DFT results

Formula & System & Theory & Remark & Result \\
\hline
hydroxylated α-cristobalite SiO$_2$(101) (single silanols, 4.9 OH/nm²) & band of the Se-H stretch of SeH bonded to Hf (one mode per cell) at the reacting site after the step O-HfCl3* + H2Se → O-HfCl2(SeH)* + HCl (earlier: HfCl4 binds at O-H and loses Cl as HCl), 1.6 nm² cell & r2SCAN+rVV10 & the product may have lower forms & average bond length for the stretching mode 1.470 angstrom; interatomic force constant along the bond axis, from the Cartesian Hessian 21.0 eV/Å² \\
bare Ru(0001) & band of the antisymmetric C-H stretch of CH2 bonded to C and three Ru (one mode per cell) at the reacting site before the step Et* → CH2=CH2* + H* (earlier: Et is adsorbed alone), 1.0 nm² cell & r2SCAN+rVV10 & - & average bond length for the stretching mode 1.152 angstrom; interatomic force constant along the bond axis, from the Cartesian Hessian 17.4 eV/Å² \\
OH/NH-terminated β-Si$_3$N$_4$(0001) (6.0 OH nm⁻², 6.0 NH nm⁻²) & band of the Si-O stretch of OH bonded to Si (the higher in wavenumber of 2 such; one mode per cell), 1.5 nm² cell & PBEsol & - & average bond length for the stretching mode 1.638 angstrom \\
Si(100)-(2×1), with one H on each dimer atom & band of the antisymmetric Si-O stretch of O bonded to C and Si (mixed with the O-C stretch of CH3 bonded to O; one mode per cell) at the reacting site after the step Si-H* + Si(nPr)(OMe)3 → Si-Si(nPr)(OMe)2* + MeOH, 1.2 nm² cell & r2SCAN+rVV10 & the product may have lower forms & average bond length for the stretching mode 1.647 angstrom; interatomic force constant along the bond axis, from the Cartesian Hessian 23.3 eV/Å²; proportion of the band due to the named motion 58 % \\